Simulation summary

DFT (PBEsol) gives Cr3Fe3Ni2C2 [P-4m2, no. 115] (+0.8% uniaxial deformation along [110]) (remark: doubtful) a mean transverse strain ε_trans of -0.214 %.
DFT (PBEsol) gives lithium thiophosphate [I-42m, no. 121] (-2% uniaxial deformation along [110]) a mean transverse strain ε_trans of 0.764 %.
DFT (PBE) gives SrPbTi2O6 [P4/mmm] (-1% uniaxial strain along [001]) a mean transverse strain ε_trans of 0.275 %.
DFT-LDA predicts that MnRh3B2C2 [P-6m2, no. 187] (+2.4% uniaxial deformation along [0001]) has a mean transverse strain ε_trans of -0.993 %.
PBE+D3(BJ) predicts that VHfSSe3 [P3m1] (+2% uniaxial strain along [11-20]) has a mean transverse strain ε_trans of -0.448 %.
rev-vdW-DF2 gives MoVS4 [P-6m2, no. 187] (+1% uniaxial deformation along [1-100]) a mean transverse strain ε_trans of -0.199 %.
DFT (PBE) predicts that NiAs-type molybdenum mononitride (-1.5% uniaxial deformation along [0001]) has a mean transverse strain ε_trans of 0.432 %.
DFT (PBE) predicts that CuPt-ordered In0.5Al0.5P [R3m, no. 160] (+2.25% uniaxial deformation along [11-20]) has a mean transverse strain ε_trans of -0.581 %.
DFT (PBEsol) predicts that Cu2InGaTe4 [I-4, no. 82] (+3% uniaxial deformation along [001]) has a mean transverse strain ε_trans of -1.069 %.
DFT (PBE) predicts that wurtzite gallium arsenide (+3.6% uniaxial deformation along [11-20]) has a mean transverse strain ε_trans of -0.748 %.
DFT (PBE) gives diniobium carbide [P-3m1, no. 164] (+0.75% uniaxial deformation along [11-20]) a mean transverse strain ε_trans of -0.335 %.
rev-vdW-DF2 gives Ge2SbAsTe5 [P3m1] (-1.6% uniaxial strain along [1-100]) a mean transverse strain ε_trans of 0.506 %.
DFT (PBEsol) gives In2AlAs3 [P3m1, no. 156] (-2% uniaxial deformation along [1-100]) a mean transverse strain ε_trans of 0.569 %.
DFT (PBEsol) predicts that Sr2TiMnO6 [P4/mmm, no. 123] (-1.2% uniaxial deformation along [110]) (remark: not the ground state) has a mean transverse strain ε_trans of 0.291 %.
DFT (PBE) predicts that 2H-silicon carbide (-1% uniaxial deformation along [1-100]) has a mean transverse strain ε_trans of 0.140 %.
DFT-LDA predicts that SnSi3 [P3m1] (+0.8% uniaxial strain along [11-20]) has a mean transverse strain ε_trans of -0.207 %.